Calculated properties

formula; system; method; remark; result
non-crystalline InGaZnO4 formed by cooling at 3 kelvin per picosecond; "H atom (neighbours Ga at 1.68 Å (which has 4 O), Ga at 1.93 Å (3 O); nearest O at 2.58 and 2.60 Å) at an O vacancy holding one H (charge 0; as H on metal; the missing O was bonded to 3 Ga; nearest metals Ga at 1.7 Å, Ga at 1.9 Å, Ga at 2.2 Å, Ga at 3.0 Å and Zn at 3.4 Å)"; r2SCAN; "a learned potential made the glass; this form is never the stable one in HSE06"; s-channel spin population in the atom's projector augmented-wave sphere 0.043 electrons
amorphous InGaO_x (In/Ga = 1/1); "In atom (neighbours O at 2.10, 2.12, 2.18, 2.24, 2.26 and 2.44 Å; nearest metal Ga at 3.06 Å; 4.8 Å from the defect) at an O vacancy with one H 3.2 Å away (charge 0; as H on metal; the missing O was bonded to 1 In and 2 Ga; the metals nearest to the vacant site are In at 1.6 Å, Ga at 2.0 Å, Ga at 2.7 Å, Ga at 3.5 Å and In at 3.7 Å)"; HSE06 on r²SCAN geometries; "a learned potential made the glass; this form is never the stable one in HSE06"; "s-channel spin population in the atom's projector augmented-wave sphere 0.002 electrons; spin-up minus spin-down p occupancy of the atom's PAW sphere 0.001 electrons; atomic d spin population ρd within the PAW radius 0.001 electrons"
amorphous GaZnO_x (Ga/Zn = 1/2); "Zn atom (neighbours O at 1.94, 2.02 and 2.04 Å; nearest metal Zn at 2.61 Å; 2.03 Å from the defect) with the most spin in its sphere at an O vacancy holding one H (charge 0; as H on metal; the missing O was bonded to 1 Ga and 3 Zn; nearest metals Ga at 2.0 Å, Zn at 2.0 Å, Zn at 2.3 Å, Zn at 2.4 Å and Ga at 3.6 Å)"; LAK on r²SCAN geometries; "a learned potential made the glass; this form is never the stable one in HSE06"; "s-channel spin population in the atom's projector augmented-wave sphere 0.087 electrons; spin-up minus spin-down p occupancy of the atom's PAW sphere 0.076 electrons; atomic d spin population ρd within the PAW radius -0.002 electrons"
amorphous multicomponent oxide with In, Ga and Zn cations in a mole ratio of 1:4:1; "Ga atom (neighbours O at 1.84, 1.94, 2.00 and 2.06 Å; H at 1.57 Å; nearest metal Ga at 2.92 Å; 1.57 Å from the defect) at an O vacancy with one H 2.3 Å away (charge 0; as H on metal; the missing O was bonded to 1 In and 2 Ga; the metals nearest to the vacant site are Ga at 1.7 Å, Ga at 2.0 Å, In at 2.2 Å, Zn at 3.1 Å and Ga at 3.2 Å)"; r2SCAN; "a learned potential made the glass; this form is never the stable one in HSE06"; "s-channel spin population in the atom's projector augmented-wave sphere -0.005 electrons; spin-up minus spin-down p occupancy of the atom's PAW sphere 0.005 electrons; atomic d spin population ρd within the PAW radius 0.011 electrons"
amorphous multicomponent oxide with In, Ga and Zn cations in a mole ratio of 1:1:2; "O atom (neighbours Ga at 1.89 Å (which has 4 O), Zn at 1.93 Å (3 O), Zn at 2.02 Å (4 O), In at 2.59 Å (6 O); 3.14 Å from the defect) at an O vacancy holding one H (charge 0; as H on metal; the missing O was bonded to 3 In and 1 Zn; nearest metals Zn at 1.9 Å, In at 2.0 Å, In at 2.3 Å, In at 2.6 Å and Zn at 3.7 Å)"; r2SCAN; "a learned potential made the glass; it may ionize in a larger cell; this form is never the stable one in HSE06"; "s-channel spin population in the atom's projector augmented-wave sphere 0.011 electrons; spin-up minus spin-down p occupancy of the atom's PAW sphere 0.040 electrons"
amorphous multicomponent oxide with In, Ga and Zn cations in a mole ratio of 2:3:1; "In atom (neighbours O at 2.11, 2.22, 2.27 and 2.42 Å; nearest metal Zn at 3.22 Å; 2.07 Å from the defect) with the most spin in its sphere at an O vacancy holding one H (charge 0; as H on metal; the missing O was bonded to 1 In, 1 Ga and 1 Zn; nearest metals Ga at 1.9 Å, Zn at 2.0 Å, In at 2.1 Å, In at 3.2 Å and In at 3.2 Å)"; LAK on r²SCAN geometries; "a learned potential made the glass; it may ionize in a larger cell; this form is never the stable one in HSE06"; "s-channel spin population in the atom's projector augmented-wave sphere 0.255 electrons; spin-up minus spin-down p occupancy of the atom's PAW sphere 0.077 electrons; atomic d spin population ρd within the PAW radius -0.007 electrons"
amorphous multicomponent oxide with In, Ga and Zn cations in a mole ratio of 5:1:3; "Ga atom (neighbours O at 1.79, 1.82 and 1.89 Å; nearest metal Zn at 3.14 Å; 2.32 Å from the defect) with the most spin in its sphere at an O vacancy holding one H (charge 0; as H on metal; the missing O was bonded to 1 Ga and 2 Zn; nearest metals Zn at 1.6 Å, Zn at 2.0 Å, Ga at 2.3 Å, In at 3.1 Å and Ga at 3.4 Å)"; r2SCAN; "a learned potential made the glass; it may ionize in a larger cell; this form is never the stable one in HSE06"; "s-channel spin population in the atom's projector augmented-wave sphere 0.065 electrons; spin-up minus spin-down p occupancy of the atom's PAW sphere 0.074 electrons; atomic d spin population ρd within the PAW radius 0.012 electrons"
amorphous multicomponent oxide with In, Ga and Zn cations in a mole ratio of 5:1:6; "H atom (neighbours In at 1.88 Å (which has 4 O), In at 2.01 Å (5 O), In at 2.15 Å (5 O); nearest O at 2.45 and 2.54 Å) at an O vacancy with one H 3.5 Å away (charge 0; as H on metal; the missing O was bonded to 3 In; the metals nearest to the vacant site are In at 2.0 Å, In at 2.3 Å, In at 2.5 Å, In at 2.8 Å and Zn at 3.4 Å)"; HSE06 on r²SCAN geometries; "a learned potential made the glass; it may ionize in a larger cell; this form is never the stable one in HSE06"; s-channel spin population in the atom's projector augmented-wave sphere 0.005 electrons
amorphous GaZnO_x (Ga/Zn = 1/1); "Zn atom (neighbours O at 1.94, 2.02, 2.18 and 2.22 Å; nearest metal Zn at 2.78 Å; 3.61 Å from the defect) at an O vacancy holding one H (charge 0; as H on metal; the missing O was bonded to 1 Ga and 3 Zn; nearest metals Zn at 1.7 Å, Zn at 2.0 Å, Ga at 2.2 Å, Zn at 2.7 Å and Zn at 3.0 Å)"; LAK on r²SCAN geometries; "a learned potential made the glass; it may ionize in a larger cell; this form is never the stable one in HSE06"; "s-channel spin population in the atom's projector augmented-wave sphere 0.067 electrons; spin-up minus spin-down p occupancy of the atom's PAW sphere 0.042 electrons; atomic d spin population ρd within the PAW radius 0.008 electrons"
amorphous multicomponent oxide with In, Ga and Zn cations in a mole ratio of 3:1:1; "In atom (neighbours O at 2.08, 2.13, 2.13, 2.14 and 2.26 Å; nearest metal Zn at 3.15 Å; 5.05 Å from the defect) at an O vacancy holding one H (charge 0; as H on metal; the missing O was bonded to 2 In and 1 Zn; nearest metals In at 1.9 Å, Zn at 2.0 Å, In at 2.5 Å, Ga at 3.3 Å and In at 3.5 Å)"; LAK on r²SCAN geometries; "a learned potential made the glass; it may ionize in a larger cell; this form is never the stable one in HSE06"; "s-channel spin population in the atom's projector augmented-wave sphere 0.003 electrons; spin-up minus spin-down p occupancy of the atom's PAW sphere 0.001 electrons; atomic d spin population ρd within the PAW radius 0.000 electrons"
amorphous GaZnO_x (Ga/Zn = 2/1); "Zn atom (neighbours O at 1.93, 1.95 and 1.96 Å; nearest metal Zn at 2.86 Å; 1.76 Å from the defect) at an O vacancy (charge +1; the missing O was bonded to 2 Ga and 2 Zn; nearest metals Zn at 1.8 Å, Zn at 1.8 Å, Ga at 2.1 Å, Ga at 2.4 Å and Ga at 3.5 Å)"; r2SCAN; "a learned potential made the glass; this form is never the stable one in HSE06"; "s-channel spin population in the atom's projector augmented-wave sphere 0.022 electrons; spin-up minus spin-down p occupancy of the atom's PAW sphere 0.024 electrons; atomic d spin population ρd within the PAW radius 0.015 electrons"
amorphous GaZnO_x (Ga/Zn = 1/5); "O atom (neighbours Zn at 1.94 Å (which has 3 O), Zn at 1.95 Å (4 O), Zn at 1.98 Å (4 O), Zn at 2.02 Å (4 O); 2.9 Å from the defect) at an O vacancy holding one H (charge 0; as H on metal; the missing O was bonded to 1 Ga and 2 Zn; nearest metals Ga at 1.6 Å, Zn at 1.9 Å, Zn at 1.9 Å, Zn at 2.9 Å and Ga at 3.2 Å)"; r2SCAN; "a learned potential made the glass; it may ionize in a larger cell; this form is never the stable one in HSE06"; "s-channel spin population in the atom's projector augmented-wave sphere 0.006 electrons; spin-up minus spin-down p occupancy of the atom's PAW sphere 0.054 electrons"
amorphous multicomponent oxide with In, Ga and Zn cations in a mole ratio of 2:1:2; "Zn atom (neighbours O at 1.90 and 1.99 Å; H at 1.69 Å; nearest metal In at 2.77 Å; 1.69 Å from the defect) at an O vacancy holding one H (charge 0; as H on metal; the missing O was bonded to 2 In and 1 Zn; nearest metals Zn at 1.8 Å, In at 2.2 Å, In at 2.3 Å, Zn at 2.9 Å and Ga at 3.5 Å)"; LAK on r²SCAN geometries; "a learned potential made the glass; it may ionize in a larger cell; this form is never the stable one in HSE06"; "s-channel spin population in the atom's projector augmented-wave sphere 0.056 electrons; spin-up minus spin-down p occupancy of the atom's PAW sphere 0.065 electrons; atomic d spin population ρd within the PAW radius 0.004 electrons"
amorphous InZnO_x (In/Zn = 5/1); "Zn atom (neighbours O at 1.85, 1.86 and 1.94 Å; H at 1.75 Å; nearest metal In at 3.08 Å; 1.75 Å from the defect) at interstitial H (charge 0; as H on metal; nearest metals Zn at 1.8 Å, In at 2.2 Å, In at 2.8 Å, In at 3.0 Å and Zn at 3.1 Å)"; r2SCAN; "a learned potential made the glass; the structure isn't a minimum in HSE06; this form is never the stable one in HSE06"; "s-channel spin population in the atom's projector augmented-wave sphere -0.013 electrons; spin-up minus spin-down p occupancy of the atom's PAW sphere 0.007 electrons; atomic d spin population ρd within the PAW radius 0.077 electrons"
amorphous InGaO_x (In/Ga = 1/5); "H atom (neighbours Ga at 1.58 Å (which has 3 O), In at 2.16 Å (4 O); nearest O at 2.46 and 2.58 Å) at an O vacancy with one H 3.0 Å away (charge 0; as H on metal; the missing O was bonded to 3 Ga; the metals nearest to the vacant site are Ga at 1.6 Å, Ga at 1.8 Å, Ga at 2.2 Å, Ga at 3.5 Å and Ga at 3.5 Å)"; LAK on r²SCAN geometries; "a learned potential made the glass; this form is never the stable one in HSE06"; s-channel spin population in the atom's projector augmented-wave sphere 0.001 electrons
amorphous multicomponent oxide with In, Ga and Zn cations in a mole ratio of 4:2:3; "In atom (neighbours O at 2.00, 2.05, 2.07 and 2.08 Å; nearest metal Ga at 3.17 Å; 2.9 Å from the defect) at an O vacancy holding one H (charge 0; as H on metal; the missing O was bonded to 2 In and 1 Zn; nearest metals Zn at 1.9 Å, In at 1.9 Å, In at 2.9 Å, In at 2.9 Å and Ga at 3.2 Å)"; LAK on r²SCAN geometries; "a learned potential made the glass; this form is never the stable one in HSE06"; "s-channel spin population in the atom's projector augmented-wave sphere -0.001 electrons; spin-up minus spin-down p occupancy of the atom's PAW sphere -0.002 electrons; atomic d spin population ρd within the PAW radius 0.000 electrons"